Simulation summary

Q: What does r2SCAN give for CaAu in Cmcm (remark: another defect is cheaper)?
A: The lowest energy change on exchanging the positions of two dissimilar atoms is 2.71 eV.

Q: What does r2SCAN give for orthorhombic CuScS₂ in No. 62?
A: The lowest energy change on exchanging the positions of two dissimilar atoms is 1.62 eV.

Q: What does HSE06 give for monoclinic Ag₂CdSiSeS₃ in No. 7 (elements: metals)?
A: The lowest energy change on exchanging the positions of two dissimilar atoms is 0.22 eV.

Q: What does r²SCAN+rVV10 give for arsenopyrite-type FeAsTe?
A: The lowest energy change on exchanging the positions of two dissimilar atoms is 0.57 eV.

Q: What does r2SCAN give for GeSi7 in P-43m?
A: The lowest energy change on exchanging the positions of two dissimilar atoms is -0.01 eV.

Q: What does r2SCAN give for antiperovskite Mn₃ZnN?
A: The lowest energy change on exchanging the positions of two dissimilar atoms is 1.53 eV.

Q: What does r2SCAN give for hexagonal Sc₂SiTe in No. 194 (elements: metals)?
A: The lowest energy change on exchanging the positions of two dissimilar atoms is 0.99 eV.

Task: estimate the r²SCAN+rVV10 result for Ag2BeSnSe4 in I-4 (elements: metals).
Answer: lowest energy change on exchanging the positions of two dissimilar atoms 0.85 eV

Q: What does r²SCAN+rVV10 give for PdSiS3 in C2/m?
A: The lowest energy change on exchanging the positions of two dissimilar atoms is 2.91 eV.

Q: What does LDA give for C49-TiSi₂ (elements: metals)?
A: The lowest energy change on exchanging the positions of two dissimilar atoms is 4.06 eV.

Q: What does r2SCAN give for PaGeAs in I4/mmm?
A: The lowest energy change on exchanging the positions of two dissimilar atoms is 0.85 eV.

Q: What does r2SCAN give for AgCuS in Pnma?
A: The lowest energy change on exchanging the positions of two dissimilar atoms is 0.49 eV.

Task: estimate the r2SCAN result for tetragonal Fe₆AlGe in No. 123.
Answer: lowest energy change on exchanging the positions of two dissimilar atoms -0.01 eV

Task: estimate the r²SCAN+rVV10 result for cubic Si₃As₄ in No. 215.
Answer: lowest energy change on exchanging the positions of two dissimilar atoms 1.46 eV

Q: What does r²SCAN+rVV10 give for Zn2TeS in I-42d (elements: metals)?
A: The lowest energy change on exchanging the positions of two dissimilar atoms is 5.19 eV.

Task: estimate the r2SCAN result for monoclinic BaCuN in No. 15.
Answer: lowest energy change on exchanging the positions of two dissimilar atoms 2.04 eV

Task: estimate the r2SCAN result for tetragonal NiAu₃ in No. 123.
Answer: lowest energy change on exchanging the positions of two dissimilar atoms 0.57 eV

Q: What does r2SCAN give for Y2Ir2Ge in C2/c?
A: The lowest energy change on exchanging the positions of two dissimilar atoms is 0.82 eV.

Q: What does r2SCAN give for orthorhombic IrGe in No. 62?
A: The lowest energy change on exchanging the positions of two dissimilar atoms is 2.89 eV.

Task: estimate the r²SCAN+rVV10 result for monoclinic CuCd₂InSe₄ in No. 8.
Answer: lowest energy change on exchanging the positions of two dissimilar atoms -0.06 eV

Task: estimate the r2SCAN result for tetragonal Fe₄Co in No. 87 (elements: metals).
Answer: lowest energy change on exchanging the positions of two dissimilar atoms 0.12 eV

Task: estimate the r2SCAN result for Y5Ga2Sb in I4/mcm.
Answer: lowest energy change on exchanging the positions of two dissimilar atoms 0.42 eV

Task: estimate the r2SCAN result for Ni8Sn in I4/mmm (elements: metals).
Answer: lowest energy change on exchanging the positions of two dissimilar atoms 0.03 eV

Task: estimate the r2SCAN result for orthorhombic SrZnGe₂ in No. 63.
Answer: lowest energy change on exchanging the positions of two dissimilar atoms 0.30 eV

Q: What does HSE06 give for ZnBeO2 in I-42d?
A: The lowest energy change on exchanging the positions of two dissimilar atoms is 0.97 eV.

Task: estimate the r2SCAN result for hexagonal LaRh₆AlGe₃ in No. 187 (elements: metals).
Answer: lowest energy change on exchanging the positions of two dissimilar atoms 0.26 eV

Task: estimate the r2SCAN result for CsCl-type ThBi.
Answer: lowest energy change on exchanging the positions of two dissimilar atoms 2.38 eV

Task: estimate the r2SCAN result for Co9Si4B2 in I-42m.
Answer: lowest energy change on exchanging the positions of two dissimilar atoms 1.75 eV

Task: estimate the r2SCAN result for α-MgAgSb.
Answer: lowest energy change on exchanging the positions of two dissimilar atoms 0.42 eV

Q: What does r²SCAN+rVV10 give for CuMnTe4 in P2/m?
A: The lowest energy change on exchanging the positions of two dissimilar atoms is 0.45 eV.

Q: What does r2SCAN give for CaPb3Te4 in R-3m (elements: metals)?
A: The lowest energy change on exchanging the positions of two dissimilar atoms is -0.08 eV.

Q: What does r2SCAN give for orthorhombic Cu₂MgSiSe₃S in No. 31 (elements: metals)?
A: The lowest energy change on exchanging the positions of two dissimilar atoms is 0.25 eV.